We ran r²SCAN on Pd<sub>2</sub>LaBaP<sub>2</sub> (P-3m1, No. 164) (-3.6% biaxial strain parallel to (0001)) and found that its length of lattice vector a is 4.090 Å, its c is 8.995 Å, its crystallographic density D<sub>x</sub> is 7.021 g cm⁻³, its nearest-neighbor distance averaged over all atoms is 2.652 Å, its smallest first-neighbour distance of barium is 3.340 Å and its maximum first-shell Ba–neighbour separation r<sub>max</sub> is 3.408 Å.

We ran r²SCAN on TaNbC2 (P-6m2) (at 20 GPa) and found that its length of lattice vector a is 3.046 Å, its c is 5.260 Å, its crystallographic density D<sub>x</sub> is 11.70 g cm⁻³, its nearest-neighbor distance averaged over all atoms is 2.195 Å, its smallest first-neighbour distance of niobium is 2.198 Å and its maximum first-shell Nb–neighbour separation r<sub>max</sub> is 2.198 Å.

When Sr4Ti3O10 (I4/mmm) is calculated with HSE, the length of lattice vector a is 3.897 Å, the c is 28.11 Å, the crystallographic density D<sub>x</sub> is 5.089 g cm⁻³, the nearest-neighbor distance averaged over all atoms is 2.103 Å, the smallest first-neighbour distance of titanium is 1.935 Å and the maximum first-shell Ti–neighbour separation r<sub>max</sub> is 1.986 Å. Measurements on it find a = 3.9 Å (Ruddlesden-Popper n=3).

We ran r²SCAN+rVV10 on TaPtF<sub>6</sub> (C2/m, No. 12) and found that its length of lattice vector a is 8.102 Å, its lattice parameter b is 6.051 Å, its c is 4.920 Å, its crystallographic density D<sub>x</sub> is 7.079 g cm⁻³, its nearest-neighbor distance averaged over all atoms is 1.949 Å and its angle between the a and c axes of the conventional cell is 107.6 degrees.